Calculated properties

Cu5AgAl9 in C2; r2SCAN; density of states within about 0.4 eV of the Fermi level: 0.291 states/eV per atom; energy of mixing from Ag2Al3 and Cu2Al3 in the Immm structure: 12.81 meV/atom
AgZn4 in I4/mmm, (101) face, 8.2 Å thin film; r2SCAN; mean distance to the nearest neighbour: 2.614 Å; distance between the film's outermost nuclei: 8.290 Å; shortest distance between two atoms: 2.563 Å
LaY2In3 in P4/mmm; PBEsol; lattice constant a: 3.745 Å; lattice constant c: 11.46 Å; density: 6.832 g/cm³; mean distance to the nearest neighbour: 3.235 Å; mean distance from La to its 14 nearest neighbours: 3.558 Å
IrCo2Ni, (11-20)-oriented film, slab thickness of about 8 Å; r2SCAN; net magnetic moment: 1.32 μB per atom
La2Ir2Al2Ga in C2/m; r2SCAN; calculated band gap: 0.00 eV
CoPd2Al3 in P4/mmm; r2SCAN; density of states within about 0.4 eV of the Fermi level: 0.367 states/eV per atom; spin polarisation near the Fermi level: -0.86 %; largest spin moment on one atom: 0.782 μB
Ca4Pd2N in I4/mmm, substitutional F on the N site, 1-in-5 replacement; r2SCAN+rVV10; substitution energy: -4.27 eV
Hf5Bi4 in I4/m, neutral Hf vacancy (13-fold site), 27-atom cell; r2SCAN; density of states within about 0.4 eV of the Fermi level: 0.817 states/eV per atom